First-principles data

- NiAs-type SnCu [P63/mmc, No. 194], zinc dopant on a copper site, 1 in 16: PBE DOS near EF (about ±0.4 eV) 0.314 states/eV per atom
- Ti4Ta2NbMoC8 [Pm, No. 6]: r²SCAN crystallographic density Dx 8.212 g/cm^3, mean nearest-neighbour distance 2.185 Å, unit-cell edge length a 5.383 Å, cell length b 3.108 Å, lattice constant c 10.29 Å, lattice angle β of the conventional cell 100.0 deg
- PtAu [P4/mmm, No. 123]: PET-OMAD-S (machine-learned potential) modulus of rigidity (Hill average) 34.02 GPa, Young's modulus (Voigt–Reuss–Hill average) 97.03 GPa, mixing enthalpy (reference states: Pt and Au, both in space group Fm-3m) 72.85 meV/atom, Hill-averaged Poisson ratio 0.426, speed of sound (longitudinal, polycrystalline) 3.585 km s⁻¹, transverse wave speed cT in a polycrystalline solid 1.288 km s⁻¹
- CaF2-type CoSi2(111) surface, 18.4 Å film: PET-OMat-S (machine-learned potential) surface energy per unit area 1.27 J m-2
- NbPO5 [P4/nmm, No. 129], neutral oxygen vacancy (next to 1 Nb), 28-atom cell: PBEsol total spin magnetic moment of the cell 2 μ_B
- AuCuSn2 [P-6m2], (11-20) surface, 8.5 Å film: PBEsol E_vac − EF 4.51 eV
- Zn6SeSTe4 [C2]: PET-MAD-S 1.6 (machine-learned potential) V/N 25.9 Å³/atom
- WMo7N8 [Pmm2], Ta substituting for Mo (site 3 of 5), 1 in 14: r²SCAN DOS near EF (about ±0.4 eV) 0.358 states/eV per atom
- MnFe2(0001) surface [P-3m1, No. 164], 7.1 Å film: PBE (remark: doubtful) computed band gap Eg 0.00 eV
- Pd2Ni3 [C2/m, No. 12]: PBEsol magnetization M 0.54 Bohr magnetons per atom
- TaSi2 [Fddd, No. 70], zirconium dopant on a tantalum site, 6.25% Zr: PBE DOS near EF (about ±0.4 eV) 0.296 states/eV per atom
- alpha-quartz GeO2: HSE06 computed direct band gap 5.342 eV [observed: band gap 6.6 eV (hexagonal, quartz type)]
- Zr4Al2CN [P-3m1, No. 164], neutral zirconium vacancy (next to 3 C), 32-atom cell, from the pure elements: PET-OMAD-S (machine-learned potential) E_form 5.38 eV
- BN [P-6m2, No. 187], ultrathin sheet, 1 layer: HSE06 ionisation energy 6.59 eV
- TiHfNbC3 [P3m1, No. 156]: PBEsol (remark: doubtful: it includes the strain energy of another functional's geometry) ΔHf -0.85 eV/atom
- Si2GeSn(100) surface [Pmma, No. 51], 8.0 Å film, hydrogen-capped: LDA z_max − z_min of the non-H nuclei in the slab 6.412 Å, shortest distance between non-H atoms 2.338 Å